formula  system  theory  remark  result
WSi$_2$  [3$\bar{3}$1] step on the (110) surface, C11b structure, unreconstructed, one layer high, from the vicinal (4 3 -3) surface with terraces 7.9 Å wide  RPBE on rescaled PBEsol geometries  the same calculation in r2SCAN+rVV10 missed its lab check  step formation energy per period 801 meV; step formation energy per length 101.0 meV/Å
tetragonal (P42/nmc) HfO$_2$:Gd with Gd at a cation-site fraction of 6.25% and compensating V_O at an O-site fraction of 1.56%  clamped to the polar phase's (111) plane at -3% biaxial strain, in its own lowest orientation, one quasi-random Hf30Gd2O63 cell  PBEsol  not checked against measurements; the tetragonal cell is distorted, and is tetragonal only on average  mean optical permittivity 4.92